Computed values

We ran r2SCAN+rVV10 on MgSb3O6 (space group R-3, No. 148) and found that its width of the clear window above the lowest plasmon is 0.03 eV, its width of the hyperbolic range of photon energy is 0.28 eV, its chroma C* is 5, its lightness L* is 50, its redness a* is 4 and its yellowness b* is 2.
We ran Boltzmann equation in r2SCAN on Cu2ZnSiTe2S2 (space group C2) and found that its share of the lattice thermal conductivity that is tunnelling between modes at 300 K by the Boltzmann equation in r2SCAN is 1.32 %, its ratio of the lattice thermal conductivity in r2SCAN at 300 K in the best direction to that in the worst is 1.05, its lattice thermal conductivity in r2SCAN at 300 K in the worst direction is 5.79 W/(m K), its mean width of the phonons, as a share of their frequency, in r2SCAN at 300 K is 2.4 % and its mean lattice thermal conductivity at 300 K by the Boltzmann equation in r2SCAN is 5.93 W/(m K).
When BaLaGa3O7 (space group Cmm2, No. 35) is calculated with DFT (r2SCAN), the electronic permittivity is 3.46, the lowest optical vibration at Γ is 53 cm⁻¹, the highest vibration at Γ, with the longitudinal shift is 824 cm⁻¹ and the mean frequency of the polar vibrations is 158 cm⁻¹.
We ran r2SCAN+rVV10 on the Cs2TeS2 (1 3 0) surface (space group Cmc21, No. 36) and found that its surface energy is 0.3 J/m2.
When CaGe2 (space group P63mc, No. 186) is calculated with DFT (r2SCAN), the volume is 23 Å³/atom.
We ran Boltzmann equation in r2SCAN on ZrMoN2 (space group P63/mmc, No. 194) (temperature: 300) and found that its mean width of the phonons, as a share of their frequency, at 300 K by the Boltzmann equation in r2SCAN is 0.60 % and its share of the lattice thermal conductivity that is tunnelling between modes at 300 K by the Boltzmann equation in r2SCAN is 1.00 %.
When LiCd2InTe4 (space group I-42m, No. 121) is calculated with r2SCAN+rVV10, the bulk modulus is 34 GPa.
When the (100) surface of Pr2PdGa7 (space group P-4m2) is calculated with DFT-PBEsol, the surface energy is 1.1 J/m2.